First-principles data

## FeCu in P4/mmm
GGA-PBEsol results
D_calc: 8.775 g/cm3
avg. distance from Fe to its 12 NNs: 2.521 Å
avg. distance from Cu to its 12 NNs: 2.521 Å

## Mg4PBr5 in P-62m, (10-10) surface, 6.8 Å film
r²SCAN results
electron affinity (EA): 2.8 eV

## MgYAg in P-62m
optB88-vdW results
DOS near E_F (about ±0.2 eV): 0.892 states/eV per atom

## ordered Sn₀.₅Si₀.₅O₂ in I4₁md, No. 109
GGA-PBEsol results
hole effective mass (harmonic mean over directions): 1.352 m_e
modulus of rigidity (Hill average): 87.35 GPa
Hill Young's modulus E_H: 230.8 GPa
elastic stiffness c11: 409.7 GPa
elastic stiffness c12: 10.03 GPa
elastic stiffness c13: 156.7 GPa

## α-moly disilicide
GGA-PBEsol results
DOS near E_F (about ±0.4 eV): 0.120 states/eV per atom

## MgZnGeO₄ in Imma, No. 74, gold incorporated on the zinc sublattice, 1 in every 4 substituted
PET-OMat-S+D3(BJ) (machine-learned potential) results
substitutional energy: 4.8 eV

## GaAlO₃ in R3̄, No. 148, (112̄0) facet, 9.8 Å slab
PET-OMAD-S (machine-learned potential) results
surface energy per unit area: 1.8 J m⁻²

## molybdenum mononitride (MoN) in P6₃/mmc, No. 194, (101̄0) facet, 5.0 Å slab
GGA-PBE results
DOS near E_F (about ±0.2 eV): 0.508 states/eV per atom

## Sn₄Te₃S₃Se₂, 2D sheet
PET-OMAD-S (machine-learned potential) results
mixing energy relative to isostructural Sn₂S₃Se and Sn₂Te₃Se sheets: 19.70 meV/atom

## 3C-carborundum in F4̄3m, No. 216, (110) facet, 15.4 Å layer with hydrogen surface passivation
PBE0@PBE results
calculated minimum vertical band gap: 3.271 eV
experiment: bulk SiC (cubic, F-43m): smallest direct gap 6.0 eV (300 K)

## lead monoselenide (PbSe) in Cmcm, No. 63, 2D sheet, number of layers: 3
GLLB-SC results
calculated minimum vertical band gap: 1.896 eV
experiment: bulk PbSe (rocksalt, Fm-3m): smallest direct gap 0.29 eV (300 K)

## ordered Ge₁.₅Si₁.₅N₄ in C2, No. 5, bismuth incorporated on the silicon sublattice (site 1 of 2), 1 in every 6 substituted
PBE0 results
calculated maximum gap around the Fermi energy: 1.320 eV
calculated E_gap (HOMO-LUMO): 0.000 eV

## boron nitride (BN), tin incorporated on the boron sublattice in a sheet, 1 in every 16 substituted
MACE-MPA-0 (machine-learned potential) results
substitutional energy: 4.0 eV

## MgBrI in P3m1, No. 156, 2D sheet, 1-layer slab
LDA results
ionization energy: 6.2 eV

## ScZnAlO4 in R3m, (11-20) surface, 6.5 Å film
HSEsol results
calculated energy gap: 4.2 eV

## Pb₃SSe₂ in Immm, No. 71, (001) facet, 12.8 Å slab
GGA-PBEsol results
calculated minimum vertical band gap: 0.748 eV

## MgCdCl2Br2 in Cm, sheet, 1 layer
HSE results
calculated minimum vertical band gap: 4.988 eV

## 2H-tungsten(IV) sulfide in P6₃/mmc, No. 194, neutral tungsten vacancy, 24-atom host supercell
rev-vdW-DF2 results
calculated E_gap (HOMO-LUMO): 0.031 eV

## face-centered cubic palladium, (001) facet, 17.4 Å slab
MEAM (force field) results
surface energy per unit area: 1.7 J m⁻²
experiment: Pd (fcc, Fm-3m): mean surface energy 2.1 J/m²

## KSbS2 in C2/c, (001) surface, 8.9 Å film
r²SCAN+rVV10 results
ionization energy: 4.8 eV

## CuPt-ordered Ga2AsSb in R3m, S substituting for As, 1 in 7
PBE+D3 results
remark: doubtful: it includes the strain energy of another functional's geometry
substitutional energy: 0.1 eV

## nickelic oxide (Ni₂O₃) in R3̄c, No. 167, (0001) facet, 6.6 Å slab
GGA-PBE results
mean distance to the closest neighbouring atom: 1.857 Å
height difference between the highest and lowest nuclei in the film: 5.179 Å
shortest interatomic distance: 1.800 Å

## LuTlSe2 in R-3m, neutral Cu interstitial, 28-atom cell, from the pure elements
MACE-MPA-0 (machine-learned potential) results
defect formation enthalpy ΔH_f: 1.0 eV

## PtCuAl₄ in I422, No. 97, neutral copper on the aluminum site, 24-atom host supercell
GGA-PBEsol results
average outward displacement of the defect's nearest neighbors: -0.024 Å
max. displacement of host atoms: 0.141 Å

## ordered CaTe₀.₇₅Se₀.₂₅ in Pm3̄m, No. 221, chlorine incorporated on the selenium sublattice, 1 in every 4 substituted
MACE-MPA-0 (machine-learned potential) results
substitutional energy: -0.1 eV

## Mo₂SSe₂Te in P3m1, No. 156, neutral molybdenum on the sulfur site, 24-atom host supercell
LDA results
net magnetic moment of the simulation cell (spin only): 2 μ_B
largest local magnetic moment (spin contribution): 1.288 μ_B

## wurtzite indium monoantimonide, (112̄0) facet, 9.4 Å slab
PW91 results
remark: doubtful: it includes the strain energy of another functional's geometry
surface energy per unit area: 0.3 J m⁻²

## W₂MoSi₆ in C222, No. 21
GGA-PBE results
E_f: -0.3 eV atom⁻¹

## Mg₃NiC₄ in Immm, No. 71, (010) facet, 10.8 Å slab
r²SCAN results
remark: doubtful: it includes the strain energy of another functional's geometry
surface energy per unit area: 1.2 J m⁻²

## α-germanium(II) telluride, (112̄0) facet, 10.6 Å slab
MS2 results
remark: doubtful: it includes the strain energy of another functional's geometry
surface energy per unit area: 0.4 J m⁻²

## Li2FCl in P3m1
GGA-PBE results
a-axis lattice constant: 3.555 Å
c-axis lattice parameter: 5.682 Å
D_calc: 1.825 g/cm3
mean distance to the closest neighbouring atom: 2.010 Å
shortest interatomic distance: 1.832 Å

## sodium ferrite (NaFeO₂) in C2/m, No. 12, barium incorporated on the sodium sublattice, 1 in every 8 substituted
r²SCAN results
remark: doubtful: the moment doesn't fit the electron count, so bands are partly filled on this k-mesh
net magnetic moment of the simulation cell (spin only): 0.651 μ_B
largest local magnetic moment (spin contribution): 4.059 μ_B